Calculated properties

compound	space group	case	functional	remark	result
In2AlSb3	Imm2, no. 44	(010) surface, 6.8 Å thick film	DFT (PBEsol)	doubtful: the gap is so narrow that the bands may be crossed or inverted	theoretical smallest direct gap 0.736 eV
BaGaAl	P4/nmm, no. 129	point defect Hg_Ga, on 1 of 8 sublattice sites	hybrid DFT (HSE06)	-	theoretical energy of the lowest unoccupied state relative to the highest occupied state 0.000 eV
ZrGe	Cmcm, no. 63	(010) surface, 10.1 Å thick film	GAM	-	work function Φ 3.3 eV
Mn5Si3-type Zr5Si3	-	point defect Cr_Zr (8-fold site), x_Cr = 5%	hybrid DFT (HSE06)	-	electronic DOS in a window of about ±0.4 eV centered on the Fermi energy 0.418 states/eV per atom
Hf2Zr2N3	Cm, no. 8	point defect O_N (site 3 of 6), on 1 of 18 sublattice sites	hybrid DFT (HSE06)	-	substitution energy E_sub -1.5 eV
Ag4Al5	I4/mmm, no. 139	(100) surface, 8.6 Å thick film	DFT (LDA)	doubtful	electronic DOS in a window of about ±0.2 eV centered on the Fermi energy 0.324 states/eV per atom
9R-BaRuO3	R-3m	Ca substituting for Ba (site 2 of 2), 1 in 6	DFT (r2SCAN)	doubtful: the result may have an error that comes from the set-up or the analysis	average bond length at the dopant site (12 nearest neighbors) 2.853 Å
Ca4BiAsO	Cmcm, no. 63	-	DFT (PBEsol)	-	CBM effective mass 0.23 m0
Ga5AlPAs5	Cm, no. 8	point defect v_As^0 (site 3 of 5), vs. pure elements, 36 atoms/cell	WC	doubtful: it includes the strain energy of another functional's geometry	ΔE_f 3.2 eV
Sr2Ag	I4/mcm, no. 140	(101) surface, 15.8 Å thick film	HSE12s	-	theoretical E_g 0.0 eV
GaAl5P3As3	Pm	neutral H interstitial, 24-atom cell, from the pure elements	vdW-DF-C09	doubtful: it includes the strain energy of another functional's geometry	ΔE_f 1.7 eV
InAl2Se3	C2/m, no. 12	-	HSE06+D3	-	volume per atom 27 Å3/atom
Cs2Pt2NiSe4	Fmmm, no. 69	point defect Cu_i^0, vs. pure elements, 36 atoms/cell	DFT (r2SCAN)	-	ΔE_f 2.2 eV
sodalite-type Ca4Al6O13	-	-	hybrid DFT (HSE06)	-	theoretical max. energy gap near E_F 5.558 eV; theoretical energy of the lowest unoccupied state relative to the highest occupied state 5.558 eV
PtTiNb2S8	P3m1, no. 156	point defect O_i^0, 36-atom host supercell	r2SCAN+D3(BJ)	-	electronic DOS in a window of about ±0.4 eV centered on the Fermi energy 0.355 states/eV per atom
low-cristobalite BeF2	-	(001) surface, 8.3 Å thick film	DFT (PBEsol)	-	E_surf 0.7 J m⁻²
TlHF2	-	slab model of the (100) surface, film thickness ~9 Å, plane indexed on the ordered lattice, Br replacing the outermost F atoms	DFT (r2SCAN)	-	EA 4.7 eV
Cs2CaClI3	Immm, no. 71	(010) surface, 12.1 Å thick film	r2SCAN+D3(BJ)	-	IP 5.8 eV
B2 WMo	Pm-3m, no. 221	-	r2SCAN+SOC	-	electronic DOS in a window of about ±0.4 eV centered on the Fermi energy 0.472 states/eV per atom
Ru3AuAl4	Pmmm, no. 47	point defect Ge_Al (next to 6 Al and 8 Ru), on 1 of 16 sublattice sites	DFT (PBEsol)	-	substitution energy E_sub 0.8 eV
TaW3S5Se3	Cm, no. 8	point defect S_Se^0 (site 1 of 3), 24-atom host supercell	vdW-DF-cx	-	electronic DOS in a window of about ±0.4 eV centered on the Fermi energy 0.260 states/eV per atom
BaCuBi	I4_1md, no. 109	(110) surface, 5.0 Å thick film	HISS	doubtful: it includes the strain energy of another functional's geometry	E_surf 0.5 J m⁻²
Cs2PoCl2Br4	I4/mmm, no. 139	point defect Sb_Po, on 1 of 4 sublattice sites	r2SCANh	-	theoretical max. energy gap near E_F 1.703 eV; theoretical energy of the lowest unoccupied state relative to the highest occupied state 0.903 eV; cell spin magnetic moment 1 μB; max. atomic spin moment m_s 0.234 μB
Y5GaSe4	I4/m, no. 87	-	PET-OMAD-S (machine-learned potential)	-	Hill-averaged shear modulus G_H 37.90 GPa; E_Hill 97.13 GPa; elastic modulus C11 155.7 GPa; elastic modulus C12 42.16 GPa; elastic modulus C13 21.73 GPa; elastic modulus C33 184.3 GPa